Crystal	Case	Functional	Remark	Shortest Al–O bond length [angstrom]	Largest bond length d(Al–O) [angstrom]	Length of the Al-N bond to the adsorbed species [angstrom]
clean amorphous Al₂O₃ surface	surface Al atom (bonded to 3 O, and to N of the adsorbate; 0.2 Å below the adsorbate-free surface's top heavy atom) beside intact adsorbed aniline, coverage 0.90 × 10¹⁴ cm⁻²	r²SCAN+rVV10	one small patch, and a learned potential made the glass	1.70	1.80	2.03